First-principles data

## Cl1 Li3 Nb2 S4 (space group R-3m)
hybrid DFT (HSE06) results
calculated band gap Eg: 1.44 eV

## Fe1 In1 O5 Zn2 (space group P63/mmc)
r2SCAN+U results
net magnetization μ₀M with unconstrained spin directions: 0.00 T
net magnetic moment per magnetic atom with unconstrained spin directions: 0.00 μ_B

## Na3VO4 (space group Pmn21)
r2SCAN+U results
cell volume per atom: 14.7 Å3/atom

## Pt3 Sc2 Zn1 (space group P21/m)
DFT (r2SCAN) results
cell volume per atom: 17.4 Å3/atom

## ordered WTe1.5S0.5 (space group R3m)
r2SCAN+rVV10 results
calculated band gap Eg: 0.86 eV

## Ca2 F4 Sb1 (space group R-3m)
DFT (r2SCAN) results
ρ: 3.85 g/cm3
E_hull (compound itself excluded from the hull): 43 meV/atom
energy of cohesion: 5.06 eV per atom

## H12 Li5 Pt2 (space group R-3m)
DFT-PBEsol results
formation energy from the elements: -0.40 eV per atom

## Br5 Cu1 Gd1 Li1 (space group I-4)
r2SCAN+rVV10 results
formation energy from the elements: -1.51 eV per atom